Calculated properties

r²SCAN+rVV10 gives tetragonal LaHfSbO₅ (P4̄, tetragonal) a cell volume per atom of 14.4 Å³/atom.
r²SCAN+rVV10 gives tetragonal Nb₂SiO₇ (P4₂/mcm, tetragonal) a cell volume per atom of 19.5 Å³/atom.
r²SCAN+rVV10 predicts that tetragonal Au₂SbI (I4₁/amd, tetragonal) has a cell volume per atom of 29.1 Å³/atom.
r2SCAN gives monoclinic BaSr₂MoSe₆ (P2, monoclinic) a cell volume per atom of 29.3 Å³/atom.
r2SCAN predicts that tetragonal MnInSi (P4/nmm, tetragonal) has a cell volume per atom of 17.1 Å³/atom.
r²SCAN+U predicts that rhombohedral LiLa₂FeO₆ (R3̄, rhombohedral) has a cell volume per atom of 11.3 Å³/atom.
r2SCAN predicts that monoclinic Fe₃Ru₃Ag (Cm, monoclinic) has a cell volume per atom of 13.5 Å³/atom.
r²SCAN+rVV10 gives trigonal LiTi₃Te₆ (P3̄m1, trigonal) a cell volume per atom of 25.8 Å³/atom.